Relaxed structures from a DFT study of an adlayer of CH on Al/Cu-terminated θ-CuAl2(101)

They can include metastable forms and reference structures, such as a clean host or a free molecule. Learned potentials proposed many of the starting structures, and made any amorphous part.

A slab (Al48C9Cu24H9), relaxed in rev-vdW-DF2 with the first 30 atoms held:
90
Lattice="12.0884 0 0 -3.0221 11.6434 0 0 0 22.5" pbc="T T F"
Al 3.979 2.763 6
Al 10.023 2.763 6
Al 0.957 6.644 6
Al 7.001 6.644 6
Al -2.065 10.525 6
Al 3.979 10.525 6
Cu 0 1.254 6.348
Cu 6.044 1.254 6.348
Cu 3.022 5.135 6.348
Cu 9.066 5.135 6.348
Cu 0 9.016 6.348
Cu 6.044 9.016 6.348
Al 0.957 3.626 6.696
Al 7.001 3.626 6.696
Al 3.979 7.507 6.696
Al 10.023 7.507 6.696
Al 0.957 11.388 6.696
Al 7.001 11.388 6.696
Al 2.065 1.235 7.896
Al 8.11 1.235 7.896
Al -0.957 5.116 7.896
Al 5.088 5.116 7.896
Al 2.065 8.997 7.896
Al 8.11 8.997 7.896
Cu 3.022 3.607 8.244
Cu 9.066 3.607 8.244
Cu 0 7.488 8.244
Cu 6.044 7.488 8.244
Cu 3.022 11.369 8.244
Cu 9.066 11.369 8.244
Al 2.049 5.948 8.538
Al 5.021 2.075 8.585
Al 11.093 2.051 8.577
Al 8.161 5.992 8.562
Al -1.028 9.798 8.597
Al 5.046 9.848 8.614
Al 3.995 7.378 9.612
Al 7 3.536 9.688
Al 0.919 3.611 9.655
Al 0.933 11.339 9.693
Al 6.975 11.29 9.783
Al 10.041 7.422 9.867
Cu 2.911 2.007 10.095
Cu 9.039 2.019 10.07
Cu 6.129 5.829 10.064
Cu 0.063 5.97 10.075
Cu 2.949 9.861 10.142
Cu 8.985 9.722 10.186
Al 10.236 4.423 10.332
Al 6.778 0.748 10.461
Al 3.983 4.29 10.467
Al 1.049 0.275 10.617
Al 1.205 8.087 10.635
Al 6.891 8.246 10.739
Al 8.187 5.754 11.679
Al 4.907 10.146 11.738
Cu 0.275 4.44 11.935
Cu 3.394 8.243 11.915
Cu 3.259 0.613 12.023
Cu 8.887 0.598 11.995
Al 10.688 2.332 11.955
Cu 6.035 4.261 12.009
Al 1.571 2.468 12.116
Cu 9.014 8.019 12.129
Al 5.064 6.5 12.173
C 0.087 1.078 12.319
C 9.612 4.248 12.261
C 0.22 8.762 12.329
Al -1.382 9.913 12.326
Al 1.702 10.14 12.321
C 3.915 4.873 12.403
Al -0.687 6.955 12.375
C 5.56 8.389 12.361
Al 8.177 2.901 12.537
Al 2.27 6.082 12.455
Al 7.986 10.999 12.464
Al 5.74 1.344 12.926
H 10.053 4.829 13.092
H 3.755 4.162 13.23
H 0.579 8.478 13.346
H 6.005 8.625 13.347
H 0.407 0.856 13.359
C 0.552 5.784 13.373
C 9.061 9.644 13.363
C 4.485 0.015 13.474
C 6.526 2.992 13.48
H 0.468 5.368 14.387
H 8.972 9.332 14.414
H 6.378 3.412 14.484
H 1.077 11.572 14.499

A slab (Al48C9Cu24H9), relaxed in rev-vdW-DF2 with the first 30 atoms held:
90
Lattice="12.0884 0 0 -3.0221 11.6434 0 0 0 22.5" pbc="T T F"
Al 3.979 2.763 6
Al 10.023 2.763 6
Al 0.957 6.644 6
Al 7.001 6.644 6
Al -2.065 10.525 6
Al 3.979 10.525 6
Cu 0 1.254 6.348
Cu 6.044 1.254 6.348
Cu 3.022 5.135 6.348
Cu 9.066 5.135 6.348
Cu 0 9.016 6.348
Cu 6.044 9.016 6.348
Al 0.957 3.626 6.696
Al 7.001 3.626 6.696
Al 3.979 7.507 6.696
Al 10.023 7.507 6.696
Al 0.957 11.388 6.696
Al 7.001 11.388 6.696
Al 2.065 1.235 7.896
Al 8.11 1.235 7.896
Al -0.957 5.116 7.896
Al 5.088 5.116 7.896
Al 2.065 8.997 7.896
Al 8.11 8.997 7.896
Cu 3.022 3.607 8.244
Cu 9.066 3.607 8.244
Cu 0 7.488 8.244
Cu 6.044 7.488 8.244
Cu 3.022 11.369 8.244
Cu 9.066 11.369 8.244
Al 5.058 9.829 8.541
Al 5.028 2.047 8.584
Al 11.101 2.06 8.595
Al 8.007 5.949 8.587
Al 2.031 5.957 8.589
Al -0.938 9.87 8.562
Al 10 7.43 9.575
Al 7.013 11.261 9.636
Al 0.958 3.501 9.65
Al 6.921 3.617 9.686
Al 3.931 7.441 9.743
Al 0.995 11.323 9.827
Cu -0.072 5.864 10.028
Cu 9.08 9.683 10.063
Cu 3.078 9.842 10.086
Cu 2.975 1.914 10.17
Cu 9.091 2.21 10.184
Cu 5.907 5.933 10.174
Al 6.849 8.294 10.441
Al 0.982 8.544 10.365
Al 7.317 0.328 10.581
Al 0.878 0.416 10.701
Al 3.823 4.207 10.653
Al 9.68 4.764 10.758
Al 11.134 2.445 11.629
Al 1.645 6.49 11.816
Cu 9.488 0.552 11.944
Cu 0.302 4.439 11.948
Cu 3.275 8.311 11.939
Al -1.08 9.627 11.901
Cu 5.958 4.234 11.974
Cu 8.983 8.083 11.998
Cu 2.988 0.174 12.103
Al 7.619 2.518 12.138
Al -1.046 6.659 12.147
Al 8.092 10.376 12.204
C 11.63 0.641 12.333
C 6.335 0.963 12.292
Al 4.701 2.085 12.324
C 2.596 4.82 12.339
C 0.309 8.115 12.294
Al 2.01 2.813 12.41
C 9.21 5.951 12.424
Al 4.3 6.206 12.443
Al 7.253 6.307 12.369
C 6.922 8.736 12.449
Al 5.267 10.009 12.394
Al 2.359 10.814 12.388
H 0.739 8.588 13.196
H 6.772 0.693 13.278
H -0.002 0.859 13.318
H 2.919 4.7 13.4
H 9.225 5.466 13.425
H 6.524 8.271 13.375
C 3.594 9.641 13.377
C 3.154 1.673 13.456
C 5.821 5.624 13.472
H 3.565 9.242 14.4
H 3.132 1.406 14.519
H 5.86 5.305 14.52

A slab (Al48C12Cu24H12), relaxed in rev-vdW-DF2 with the first 30 atoms held:
96
Lattice="12.0884 0 0 -3.0221 11.6434 0 0 0 22.5" pbc="T T F"
Al 3.979 2.763 6
Al 10.023 2.763 6
Al 0.957 6.644 6
Al 7.001 6.644 6
Al -2.065 10.525 6
Al 3.979 10.525 6
Cu 0 1.254 6.348
Cu 6.044 1.254 6.348
Cu 3.022 5.135 6.348
Cu 9.066 5.135 6.348
Cu 0 9.016 6.348
Cu 6.044 9.016 6.348
Al 0.957 3.626 6.696
Al 7.001 3.626 6.696
Al 3.979 7.507 6.696
Al 10.023 7.507 6.696
Al 0.957 11.388 6.696
Al 7.001 11.388 6.696
Al 2.065 1.235 7.896
Al 8.11 1.235 7.896
Al -0.957 5.116 7.896
Al 5.088 5.116 7.896
Al 2.065 8.997 7.896
Al 8.11 8.997 7.896
Cu 3.022 3.607 8.244
Cu 9.066 3.607 8.244
Cu 0 7.488 8.244
Cu 6.044 7.488 8.244
Cu 3.022 11.369 8.244
Cu 9.066 11.369 8.244
Al 5.077 9.841 8.532
Al -0.958 9.855 8.547
Al 5.062 2.075 8.584
Al 11.129 2.083 8.582
Al 1.968 5.898 8.566
Al 8.081 5.957 8.599
Al 0.958 11.331 9.608
Al 0.994 3.482 9.743
Al 3.92 7.289 9.653
Al 10.011 7.497 9.667
Al 6.993 11.374 9.694
Al 7.021 3.519 9.792
Cu 9.072 9.822 10.023
Cu 9.051 2.073 10.057
Cu 3.046 9.708 10.053
Cu 2.991 1.928 10.198
Cu 6.083 5.856 10.152
Cu -0.019 6.009 10.239
Al 7.086 0.474 10.321
Al 10.155 4.293 10.485
Al 1.027 0.44 10.633
Al 4.25 4.081 10.604
Al 6.239 8.38 10.589
Al 0.887 8.505 10.726
Cu 8.413 8.168 11.603
Al 2.003 6.022 11.653
Cu 8.987 0.539 11.883
Cu 3.276 8.083 11.876
Cu 3.231 0.155 12.003
Cu 0.178 4.237 11.964
Cu 6.398 4.135 12.102
C 6.651 0.156 12.247
Al 5.423 1.868 12.235
Al -1.323 6.419 12.242
Al 7.756 10.648 12.199
C 3.349 4.716 12.31
Al -1.723 9.592 12.271
C 0.25 9.684 12.29
C 9.571 4.757 12.434
Al 4.858 6.201 12.392
Al 8.6 2.982 12.474
C 6.627 9.059 12.465
Al 2.176 10.331 12.606
C -2.599 11.534 12.598
Al 4.861 10.025 12.661
Al 2.531 2.842 12.78
Al 8.148 6.135 12.883
C 9.718 7.803 13.137
H 6.918 0.644 13.217
Al 11.519 1.644 13.221
C 3.875 1.549 13.342
H 10.182 4.395 13.294
H 6.488 8.401 13.344
H 0.343 9.174 13.284
C 0.703 3.057 13.434
H 3.607 4.674 13.393
H 1.074 0.116 13.471
C 9.59 1.562 13.476
C 6.377 5.656 13.501
C 3.394 9.161 13.567
H 9.536 7.925 14.222
H 3.945 1.114 14.353
H 9.206 1.195 14.443
H 0.61 3.644 14.368
H 6.246 5.241 14.514
H 3.375 8.56 14.481

A slab (Al48C12Cu24H12), relaxed in rev-vdW-DF2 with the first 30 atoms held:
96
Lattice="12.0884 0 0 -3.0221 11.6434 0 0 0 22.5" pbc="T T F"
Al 3.979 2.763 6
Al 10.023 2.763 6
Al 0.957 6.644 6
Al 7.001 6.644 6
Al -2.065 10.525 6
Al 3.979 10.525 6
Cu 0 1.254 6.348
Cu 6.044 1.254 6.348
Cu 3.022 5.135 6.348
Cu 9.066 5.135 6.348
Cu 0 9.016 6.348
Cu 6.044 9.016 6.348
Al 0.957 3.626 6.696
Al 7.001 3.626 6.696
Al 3.979 7.507 6.696
Al 10.023 7.507 6.696
Al 0.957 11.388 6.696
Al 7.001 11.388 6.696
Al 2.065 1.235 7.896
Al 8.11 1.235 7.896
Al -0.957 5.116 7.896
Al 5.088 5.116 7.896
Al 2.065 8.997 7.896
Al 8.11 8.997 7.896
Cu 3.022 3.607 8.244
Cu 9.066 3.607 8.244
Cu 0 7.488 8.244
Cu 6.044 7.488 8.244
Cu 3.022 11.369 8.244
Cu 9.066 11.369 8.244
Al 5.102 2.097 8.572
Al 11.146 2.131 8.626
Al 7.988 5.927 8.594
Al 2.072 5.963 8.579
Al -1.001 9.853 8.579
Al 5.062 9.866 8.555
Al 9.961 7.476 9.539
Al 3.954 7.502 9.64
Al 7.068 3.514 9.738
Al 1.041 3.58 9.718
Al 0.973 11.309 9.777
Al 7.059 11.381 9.801
Cu 3.023 1.998 10.031
Cu -0.051 5.889 9.979
Cu 5.876 5.9 10.13
Cu 2.957 9.78 10.136
Cu 8.946 9.649 10.183
Cu 9.325 2.219 10.418
Al 6.707 8.423 10.353
Al 0.827 8.561 10.428
Al 7.409 0.182 10.499
Al 1.183 0.298 10.455
Al 9.675 4.93 10.676
Al 3.636 4.476 11.382
Al 5.248 2.052 11.491
Cu -0.151 4.338 11.76
Cu 6.151 4.337 11.871
Al 1.307 6.336 11.91
Cu 3.265 8.179 11.941
Cu 3.275 0.63 12.014
Cu 9.292 0.243 12.204
C 0.564 0.827 12.303
C 6.707 0.853 12.281
C 0.25 8.032 12.319
Al 5.13 6.624 12.391
Al -1.71 7.531 12.377
Cu 7.989 8.454 12.434
Al 8.535 10.796 12.424
Al 7.944 2.528 12.48
C 3.602 2.755 12.522
C 9.563 5.761 12.518
C 3.158 6.104 12.543
Al 1.59 2.608 12.566
Al 10.992 2.019 12.687
Al 2.641 10.689 12.746
Al -0.511 9.854 12.945
Al 5.749 9.35 12.982
H 0.89 8.268 13.204
H 1.049 0.508 13.255
H 10.053 5.09 13.255
Al 7.746 5.791 13.25
C -2.402 9.303 13.276
H 6.744 0.727 13.386
C 0.065 3.402 13.474
C 6.563 7.444 13.528
C 3.88 9.391 13.467
C 0.854 11.055 13.47
H 4.003 2.885 13.552
C 7.162 3.962 13.557
H 3.009 5.859 13.621
H -0.093 4.114 14.295
H 3.851 0.024 14.387
H 6.505 3.66 14.39
H 3.657 8.818 14.386
H 9.558 9.215 14.377
H 6.506 7.523 14.635

A slab (Al48C12Cu24H12), relaxed in rev-vdW-DF2 with the first 30 atoms held:
96
Lattice="12.0884 0 0 -3.0221 11.6434 0 0 0 22.5" pbc="T T F"
Al 3.979 2.763 6
Al 10.023 2.763 6
Al 0.957 6.644 6
Al 7.001 6.644 6
Al -2.065 10.525 6
Al 3.979 10.525 6
Cu 0 1.254 6.348
Cu 6.044 1.254 6.348
Cu 3.022 5.135 6.348
Cu 9.066 5.135 6.348
Cu 0 9.016 6.348
Cu 6.044 9.016 6.348
Al 0.957 3.626 6.696
Al 7.001 3.626 6.696
Al 3.979 7.507 6.696
Al 10.023 7.507 6.696
Al 0.957 11.388 6.696
Al 7.001 11.388 6.696
Al 2.065 1.235 7.896
Al 8.11 1.235 7.896
Al -0.957 5.116 7.896
Al 5.088 5.116 7.896
Al 2.065 8.997 7.896
Al 8.11 8.997 7.896
Cu 3.022 3.607 8.244
Cu 9.066 3.607 8.244
Cu 0 7.488 8.244
Cu 6.044 7.488 8.244
Cu 3.022 11.369 8.244
Cu 9.066 11.369 8.244
Al 5.021 9.84 8.521
Al 5.072 2.055 8.617
Al 11.157 2.114 8.571
Al 2.043 5.954 8.596
Al 8.131 6.011 8.632
Al -0.963 9.827 8.566
Al 0.998 11.289 9.644
Al 6.96 11.404 9.668
Al 7.036 3.542 9.787
Al 0.988 3.558 9.771
Al 3.939 7.36 9.819
Al 10.118 7.428 9.793
Cu 9.025 9.773 9.999
Cu 2.95 1.918 10.122
Cu 9.097 2.123 10.056
Cu 6.092 5.903 10.14
Cu 3.024 9.753 10.145
Cu 0.094 5.965 10.287
Al 7.068 0.391 10.39
Al 6.461 8.489 10.398
Al 0.924 0.452 10.537
Al 4.288 4.109 10.527
Al 10.221 4.39 10.603
Al 0.948 8.382 10.831
Cu 8.44 8.133 11.617
Cu 2.945 0.108 11.882
Cu 8.959 0.597 11.883
Al 5.851 1.948 12.136
Cu 0.365 4.094 12.121
Cu 6.51 4.279 12.097
Cu 3.221 8.16 12.089
Al -1.719 9.482 12.232
Al 7.711 10.65 12.197
Al 2.097 5.978 12.277
C 6.634 9.005 12.337
C 0.226 9.636 12.273
Al 4.904 10.085 12.287
C 3.581 4.57 12.352
Al 4.902 6.252 12.407
Al 8.632 2.982 12.547
C 9.625 4.731 12.538
C -2.58 11.439 12.523
Al 2.836 2.592 12.598
Al 1.948 10.748 12.634
Al -1.068 6.355 12.664
Al 8.298 6.162 13.046
C 4.318 1.14 13.095
Al 11.644 1.592 13.143
C 9.689 7.741 13.163
H 6.426 8.362 13.21
H 0.359 9.176 13.286
C 9.713 1.548 13.445
H 10.25 4.305 13.355
H 4.022 4.374 13.357
C 0.581 5.693 13.444
C 3.389 9.708 13.407
H -1.971 11.631 13.436
C 1.052 2.765 13.453
C 6.455 5.775 13.51
H 4.335 1.076 14.204
H 9.493 8.046 14.214
H 9.387 1.162 14.426
H 1.07 3.278 14.43
H 6.257 5.287 14.482
H 0.704 5.402 14.499
H 3.438 9.396 14.46

A slab (Al48C12Cu24H12), relaxed in rev-vdW-DF2 with the first 30 atoms held:
96
Lattice="12.0884 0 0 -3.0221 11.6434 0 0 0 22.5" pbc="T T F"
Al 3.979 2.763 6
Al 10.023 2.763 6
Al 0.957 6.644 6
Al 7.001 6.644 6
Al -2.065 10.525 6
Al 3.979 10.525 6
Cu 0 1.254 6.348
Cu 6.044 1.254 6.348
Cu 3.022 5.135 6.348
Cu 9.066 5.135 6.348
Cu 0 9.016 6.348
Cu 6.044 9.016 6.348
Al 0.957 3.626 6.696
Al 7.001 3.626 6.696
Al 3.979 7.507 6.696
Al 10.023 7.507 6.696
Al 0.957 11.388 6.696
Al 7.001 11.388 6.696
Al 2.065 1.235 7.896
Al 8.11 1.235 7.896
Al -0.957 5.116 7.896
Al 5.088 5.116 7.896
Al 2.065 8.997 7.896
Al 8.11 8.997 7.896
Cu 3.022 3.607 8.244
Cu 9.066 3.607 8.244
Cu 0 7.488 8.244
Cu 6.044 7.488 8.244
Cu 3.022 11.369 8.244
Cu 9.066 11.369 8.244
Al 5.066 2.079 8.577
Al 11.146 2.098 8.581
Al 8.089 5.939 8.616
Al 2.03 5.957 8.567
Al -0.973 9.847 8.597
Al 5.083 9.81 8.572
Al 0.955 11.34 9.616
Al 4.024 7.344 9.682
Al 6.962 11.35 9.707
Al 6.998 3.5 9.781
Al 0.973 3.593 9.824
Al 10.057 7.477 9.77
Cu 3.038 9.726 10.027
Cu 8.99 9.779 10.019
Cu 9.064 2.054 10.064
Cu 6.049 5.828 10.139
Cu 3.009 1.984 10.18
Cu 0.042 6.001 10.195
Al 7.079 0.442 10.355
Al 0.853 0.736 10.541
Al 10.156 4.341 10.474
Al 6.932 8.146 10.493
Al 4.037 4.22 10.626
Al 0.935 8.487 10.804
Cu 3.254 8.121 11.831
Cu 9.009 0.463 11.913
Al -1.547 10.016 11.917
Cu 3.174 0.269 11.968
Cu 6.201 4.12 12.029
Cu 8.913 8.229 11.961
Cu 0.019 4.364 12.091
C 6.388 0.391 12.182
Al 5.147 1.95 12.178
Al 7.856 10.589 12.22
C 9.411 4.803 12.31
Al 1.725 6.238 12.304
C 0.361 9.811 12.329
Al 8.43 3.017 12.391
C 3.177 4.859 12.392
Al 7.819 6.044 12.364
Al 4.719 6.246 12.368
Al -1.484 6.529 12.377
Al 5.205 9.818 12.383
C 0.356 0.143 12.483
C 6.97 8.82 12.454
Al 2.311 10.381 12.563
Al 2.33 3.045 12.895
H 6.949 0.643 13.104
Al 11.325 1.779 13.152
H 1.034 0.386 13.328
H 9.867 4.494 13.274
H 6.681 8.204 13.326
H 0.256 9.328 13.332
C 3.633 1.703 13.353
C 9.405 1.677 13.447
H 3.682 4.66 13.371
C 6.245 5.639 13.407
C 0.121 6.07 13.376
C 3.66 9.236 13.415
C 0.504 3.154 13.567
H 3.683 1.205 14.336
H 9.052 1.278 14.411
H 0.085 5.808 14.445
H 3.739 8.736 14.388
H 0.378 3.693 14.52
H 6.238 5.311 14.456

A slab (Al48C13Cu24H13), relaxed in rev-vdW-DF2 with the first 30 atoms held:
98
Lattice="12.0884 0 0 -3.0221 11.6434 0 0 0 22.5" pbc="T T F"
Al 3.979 2.763 6
Al 10.023 2.763 6
Al 0.957 6.644 6
Al 7.001 6.644 6
Al -2.065 10.525 6
Al 3.979 10.525 6
Cu 0 1.254 6.348
Cu 6.044 1.254 6.348
Cu 3.022 5.135 6.348
Cu 9.066 5.135 6.348
Cu 0 9.016 6.348
Cu 6.044 9.016 6.348
Al 0.957 3.626 6.696
Al 7.001 3.626 6.696
Al 3.979 7.507 6.696
Al 10.023 7.507 6.696
Al 0.957 11.388 6.696
Al 7.001 11.388 6.696
Al 2.065 1.235 7.896
Al 8.11 1.235 7.896
Al -0.957 5.116 7.896
Al 5.088 5.116 7.896
Al 2.065 8.997 7.896
Al 8.11 8.997 7.896
Cu 3.022 3.607 8.244
Cu 9.066 3.607 8.244
Cu 0 7.488 8.244
Cu 6.044 7.488 8.244
Cu 3.022 11.369 8.244
Cu 9.066 11.369 8.244
Al 5.064 2.083 8.53
Al 2.05 5.954 8.488
Al 5.043 9.877 8.518
Al 11.063 2.134 8.554
Al 8.084 5.988 8.567
Al -1.036 9.851 8.672
Al 3.945 7.496 9.52
Al 7.003 3.642 9.638
Al 1.054 11.301 9.595
Al 10.015 7.482 9.698
Al 0.962 3.533 9.764
Al 6.901 11.378 9.771
Cu 0.123 5.885 10.148
Cu 8.905 9.849 10.139
Cu 2.95 1.889 10.219
Cu 8.982 2.14 10.169
Cu 6.029 5.921 10.203
Cu 2.952 9.706 10.211
Al 0.606 0.775 10.333
Al 9.983 4.521 10.436
Al 4.345 3.934 10.455
Al 0.823 8.387 10.516
Al 6.589 8.558 10.479
Al 6.99 0.325 10.629
Al 2.507 5.902 11.229
Cu -0.629 10.941 11.251
Cu 8.652 8.081 11.762
C 6.832 7.048 11.875
Cu 3.918 8.035 11.919
Cu 9.123 0.722 12.006
Cu -0.183 4.186 11.968
Al 4.33 0.849 12.175
C 3.423 2.646 12.217
Al 7.627 2.682 12.21
C 0.685 0.385 12.308
Al 8.075 5.567 12.313
C 6.3 1.159 12.352
C 10.028 5.176 12.419
Al -1.328 7.041 12.357
Al 1.486 2.348 12.536
C 0.554 7.94 12.531
Al 5.393 5.538 12.55
H 3.216 3.643 12.681
Al 5.335 10.202 12.682
Al 8.642 10.329 12.729
Cu 5.32 3.062 12.783
C 3.59 6.242 12.827
H 6.337 7.474 12.782
Al 2.088 9.589 12.76
H 1.15 7.131 12.983
H 1.473 0.311 13.089
Al 11.123 1.328 13.157
C 0.638 10.913 13.174
H 6.489 0.558 13.267
C 6.883 4.276 13.26
H 9.949 4.481 13.278
Al -0.539 9.367 13.313
C 9.719 8.735 13.429
C 3.867 9.289 13.522
C 6.976 11.206 13.451
C 0.004 2.946 13.596
H 3.156 6.331 13.838
H 0.487 11.449 14.142
H 7.095 4.228 14.345
H 9.328 8.365 14.394
H -0.133 3.62 14.45
H 3.981 8.77 14.489
H 6.708 11.238 14.526

A slab (Al48C13Cu24H13), relaxed in rev-vdW-DF2 with the first 30 atoms held:
98
Lattice="12.0884 0 0 -3.0221 11.6434 0 0 0 22.5" pbc="T T F"
Al 3.979 2.763 6
Al 10.023 2.763 6
Al 0.957 6.644 6
Al 7.001 6.644 6
Al -2.065 10.525 6
Al 3.979 10.525 6
Cu 0 1.254 6.348
Cu 6.044 1.254 6.348
Cu 3.022 5.135 6.348
Cu 9.066 5.135 6.348
Cu 0 9.016 6.348
Cu 6.044 9.016 6.348
Al 0.957 3.626 6.696
Al 7.001 3.626 6.696
Al 3.979 7.507 6.696
Al 10.023 7.507 6.696
Al 0.957 11.388 6.696
Al 7.001 11.388 6.696
Al 2.065 1.235 7.896
Al 8.11 1.235 7.896
Al -0.957 5.116 7.896
Al 5.088 5.116 7.896
Al 2.065 8.997 7.896
Al 8.11 8.997 7.896
Cu 3.022 3.607 8.244
Cu 9.066 3.607 8.244
Cu 0 7.488 8.244
Cu 6.044 7.488 8.244
Cu 3.022 11.369 8.244
Cu 9.066 11.369 8.244
Al 5.062 2.081 8.533
Al 2.05 5.954 8.485
Al 5.04 9.874 8.524
Al 11.061 2.134 8.551
Al 8.087 5.99 8.567
Al -1.033 9.854 8.673
Al 3.942 7.49 9.527
Al 7.001 3.646 9.635
Al 1.057 11.298 9.604
Al 10.015 7.488 9.7
Al 0.958 3.535 9.764
Al 6.902 11.384 9.768
Cu 0.117 5.886 10.146
Cu 8.91 9.856 10.141
Cu 2.948 1.893 10.222
Cu 8.975 2.142 10.168
Cu 6.031 5.924 10.201
Cu 2.952 9.706 10.217
Al 0.596 0.784 10.338
Al 4.341 3.945 10.448
Al 9.975 4.528 10.434
Al 6.617 8.561 10.445
Al 0.826 8.375 10.527
Al 6.975 0.327 10.642
Al 2.483 5.899 11.228
Cu -0.641 10.954 11.252
Cu 8.648 8.09 11.765
C 6.815 7.075 11.864
Cu 3.874 8.037 11.926
Cu 9.11 0.723 12.001
Cu -0.192 4.196 11.969
Al 4.319 0.859 12.182
C 3.41 2.651 12.223
Al 7.615 2.694 12.206
C 0.674 0.394 12.314
Al 8.062 5.582 12.288
C 6.288 1.173 12.363
C 10.018 5.186 12.416
Al -1.333 7.05 12.359
Al 1.475 2.357 12.546
Al 5.378 5.549 12.54
C 0.542 7.957 12.55
H 3.208 3.657 12.668
Al 5.287 10.233 12.707
Al 8.63 10.339 12.731
Cu 5.308 3.073 12.784
C 3.572 6.236 12.822
H 6.319 7.496 12.773
Al 2.061 9.593 12.779
H 1.135 7.146 13.001
H 1.457 0.329 13.1
Al 11.106 1.339 13.148
C 6.873 4.295 13.248
C 0.621 10.926 13.181
H 6.476 0.581 13.284
H 9.927 4.495 13.277
Al -0.56 9.382 13.324
C 9.702 8.745 13.435
C 6.959 11.209 13.45
C 3.842 9.282 13.533
C -0.014 2.955 13.596
H 3.137 6.313 13.834
H 0.471 11.465 14.146
H 7.09 4.258 14.332
H -0.155 3.628 14.45
H 9.307 8.371 14.397
H 3.961 8.752 14.493
H 6.706 11.246 14.528

A slab (Al48C13Cu24H13), relaxed in rev-vdW-DF2 with the first 30 atoms held:
98
Lattice="12.0884 0 0 -3.0221 11.6434 0 0 0 22.5" pbc="T T F"
Al 3.979 2.763 6
Al 10.023 2.763 6
Al 0.957 6.644 6
Al 7.001 6.644 6
Al -2.065 10.525 6
Al 3.979 10.525 6
Cu 0 1.254 6.348
Cu 6.044 1.254 6.348
Cu 3.022 5.135 6.348
Cu 9.066 5.135 6.348
Cu 0 9.016 6.348
Cu 6.044 9.016 6.348
Al 0.957 3.626 6.696
Al 7.001 3.626 6.696
Al 3.979 7.507 6.696
Al 10.023 7.507 6.696
Al 0.957 11.388 6.696
Al 7.001 11.388 6.696
Al 2.065 1.235 7.896
Al 8.11 1.235 7.896
Al -0.957 5.116 7.896
Al 5.088 5.116 7.896
Al 2.065 8.997 7.896
Al 8.11 8.997 7.896
Cu 3.022 3.607 8.244
Cu 9.066 3.607 8.244
Cu 0 7.488 8.244
Cu 6.044 7.488 8.244
Cu 3.022 11.369 8.244
Cu 9.066 11.369 8.244
Al 4.995 2.023 8.517
Al 11.091 2.114 8.539
Al 2.012 5.982 8.468
Al 8.034 5.952 8.559
Al -1.004 9.851 8.618
Al 5.064 9.904 8.563
Al 7.001 3.587 9.617
Al 9.999 7.446 9.573
Al 3.938 7.504 9.56
Al 1.014 11.255 9.618
Al 0.968 3.598 9.696
Al 6.918 11.388 9.787
Cu 2.765 1.774 10.083
Cu 5.938 5.86 10.194
Cu 3.06 9.759 10.207
Cu 9.105 9.938 10.219
Cu 9.015 2.167 10.274
Cu 0.162 6.031 10.301
Al 1.015 8.456 10.398
Al 6.669 8.503 10.353
Al 7.083 0.648 10.524
Al 4.294 3.76 10.581
Al 10.296 4.355 10.617
Al 0.161 0.917 10.776
Al 2.583 5.804 11.193
Cu -0.797 11.364 11.423
Cu 8.61 7.914 11.547
Cu 6.258 3.135 11.89
C 6.689 7.044 11.858
Cu 0.541 4.336 12.004
C 0.286 7.577 12.039
Cu 3.511 8.044 11.986
Al 4.526 0.737 12.133
Cu 9.894 0.77 12.117
C 6.472 0.087 12.347
Al -1.524 6.824 12.257
Al 2.297 2.467 12.36
C 4.272 2.664 12.432
C 9.721 5.033 12.508
Al 5.36 5.533 12.582
H 6.111 7.691 12.562
Al 8.473 10.023 12.606
Al 8.527 3.316 12.821
C 3.55 6.198 12.842
H 1.055 7.34 12.799
Al -0.644 9.259 12.787
Al 7.958 5.888 12.874
Al 4.947 10.334 12.859
Al 2.325 10.112 13.029
H 6.8 0.82 13.127
C 0.471 10.85 13.13
C 6.806 10.733 13.246
Al 11.458 2.246 13.272
C 9.687 8.527 13.303
H 4.358 3.145 13.427
H 10.248 4.661 13.415
C 6.828 4.4 13.456
C 0.987 3.187 13.562
C 3.755 9.042 13.689
C 9.611 2.049 13.756
H 3.058 6.147 13.828
H 0.138 11.251 14.108
H 9.419 8.234 14.336
H 6.806 10.965 14.332
H 1.259 3.694 14.499
H 6.562 4.024 14.456
H 3.92 8.367 14.533
H 9.289 1.445 14.612
